Calculated properties

r2SCAN meta-GGA predicts that CaPtSb (Pnma) has a resistivity times mean free path along worst axis of 27.4 ×10⁻¹⁶ Ω m².

r2SCAN meta-GGA predicts that NiPd2Pt3 (C2/c) has a field gradient Vzz (Ni) of -1.93 ×10²¹ V/m², a field gradient's asymmetry (Ni) of 0.33, a quadrupole coupling size (Ni) of 7.57 MHz, a highest NQR line (Ni) of 3.85 MHz, a field gradient Vzz (Pd) of 1.48 ×10²¹ V/m² and a field gradient's asymmetry (Pd) of 0.86.

r2SCAN meta-GGA gives YFe2B2 (P-1) a field gradient Vzz (Y) of -6.56 ×10²¹ V/m² and a field gradient's asymmetry (Y) of 0.99.

r2SCAN + SOC gives ZrCo2Zn (Fm-3m) an orbital moments (spins along c, Co) of 0.052 μB and an orbital moments (spins along a, Co) of 0.053 μB.

r2SCAN meta-GGA gives CaIn2F8 (C2/m) an electron density of states mass of 0.58 m_e, an effective density of conduction states at 300 K of 1.1e+19 per cm³, a distance to the next conduction band of 3.31 eV, a hole mass of 11 m_e, a hole density of states mass of 21 m_e and an effective density of valence states at 300 K of 2.5e+21 per cm³.

r2SCAN meta-GGA gives ScPt2Si2 (P4/nmm) a formation energy of -1.02 eV/atom.

r2SCAN+rVV10 gives Cs2PbBi (Pbcm) a mean Bader basin volume (Cs) of 41.4 Å³, a mean Bader basin volume (Pb) of 44.2 Å³ and a mean Bader basin volume (Bi) of 53.0 Å³.

r2SCAN meta-GGA predicts that ScRh6In5 (Cmmm) has a states at the Fermi level of 0.36 per eV per atom.

r2SCAN meta-GGA predicts that Sr2Au2Al (Fdd2) has a theoretical band gap of 0.00 eV.

r2SCAN+rVV10 shifted to the HSE06 gap gives CdSbO2F (P21/m) an onset of direct absorption at 1 per μm of 3.33 eV, a theoretical onset above band gap of 0.08 eV, an onset of direct absorption at 10 per μm of 4.82 eV, a direct absorption at 589 nm of 0.00 per μm and an efficiency of an ideal solar cell 0.5 μm thick by direct absorption of 2.0 %.

r2SCAN meta-GGA gives Rb2KCmF6 (P21/c) a field gradient Vzz (Rb) of -2.84 ×10²¹ V/m², a field gradient's asymmetry (Rb) of 0.71, a quadrupole coupling size (Rb) of 9.17 MHz, a highest NQR line (Rb) of 4.96 MHz, a field gradient Vzz (K) of -0.77 ×10²¹ V/m² and a field gradient's asymmetry (K) of 0.26.

r2SCAN meta-GGA gives La2Pt3GaAl4 (P-4m2) a volume of 19.7 Å³/atom.